Computed values

We ran r2SCAN+rVV10 on RbInBi in P4/nmm and found that its formation energy is -0.4 eV/atom.